DFT results

## rhombohedral ordered InAs0.75Sb0.25 in R3m, no. 160
PET-MAD-S 1.6 (machine-learned potential) results
mean atomic volume: 30.0 Å³ per atom

## orthorhombic NbTiSi in Fmmm, no. 69
DFT-HSE06 results
mean atomic volume: 15.7 Å³ per atom

## tetragonal CaNiAsN in P4/nmm, no. 129
BEEF-vdW results
mean atomic volume: 15.4 Å³ per atom

## orthorhombic TiTa2W3 in Cmm2, no. 35
PET-OMAD-S (machine-learned potential) results
mean atomic volume: 16.4 Å³ per atom